First-principles data

clean TiN(100), reaction C6H13S* + H2 → HexSH + H* at a full inhibitor layer of hexanethiol (bound by HexSH → C6H13S* + ½ H2; 5.6 per nm²), 1.78 nm² slab cell, gas phase at 10 Pa by transition-state theory on rev-vdW-DF2//r2SCAN+rVV10 (remark: r2SCAN+rVV10 missed its lab check on layers' densities and losses; a higher saddle may lie on the way; with estimated vibrations) → log10 of the site-normalized net reaction rate in s⁻¹ at 150 °C, with competing channels neglected -16.1, log10 of the site-normalized net reaction rate in s⁻¹ at 250 °C, with competing channels neglected -11.2, log10 of the site-normalized net reaction rate in s⁻¹ at 350 °C, with competing channels neglected -7.9, log10 of the site-normalized net reaction rate in s⁻¹ at 450 °C, with competing channels neglected -5.7